Calculated properties

| formula | space group | case | theory | remark | result |
|---|---|---|---|---|---|
| CaSi₂ (calcium disilicide) | R3̄m | off-center substitutional Cl at the Si site, Wyckoff 6c site of Si, shortest interatomic distance 2.43 Å (to Si) | r2SCAN meta-GGA | not checked against measurements; it's magnetic in only some functionals; its electronic state is unsure | formation energy relative to that of Cl's most stable site (extreme Ca-rich limit, where a native defect costs no energy) 0.41 eV; formation energy relative to that of Cl's most stable site (extreme Si-rich limit, where a native defect costs no energy) 1.84 eV; formation energy relative to that of Cl's most stable site (chemical potentials midway between their two extremes) 0.41 eV |
| ZrSi₂ (zirconium disilicide) | Cmcm | Cl in an interstitial position | r2SCAN meta-GGA | not checked against measurements; a host atom left its site as it relaxed | formation energy relative to that of Cl's most stable site (extreme Zr-rich limit, where a native defect costs no energy) 3.50 eV; formation energy relative to that of Cl's most stable site (extreme Si-rich limit, where a native defect costs no energy) 1.94 eV; formation energy relative to that of Cl's most stable site (chemical potentials midway between their two extremes) 2.72 eV |
| Al₃Ni₅ | Cmmm | substitutional Cl impurity at the Ni site, Ni(4e) site, setting with a < b | r2SCAN meta-GGA | not checked against measurements | formation energy relative to that of Cl's most stable site (extreme Ni-rich limit, where a native defect costs no energy) 0.66 eV; formation energy relative to that of Cl's most stable site (extreme Al-rich limit, where a native defect costs no energy) 0.00 eV; formation energy relative to that of Cl's most stable site (chemical potentials midway between their two extremes) 0.21 eV |
| Hf₂Si (dihafnium silicide) | I4/mcm | Cl in an interstitial position | DFT (PBEsol) | not checked against measurements | formation energy relative to that of Cl's most stable site (extreme Hf-rich limit, where a native defect costs no energy) 4.09 eV; formation energy relative to that of Cl's most stable site (extreme Si-rich limit, where a native defect costs no energy) 0.87 eV; formation energy relative to that of Cl's most stable site (chemical potentials midway between their two extremes) 2.06 eV |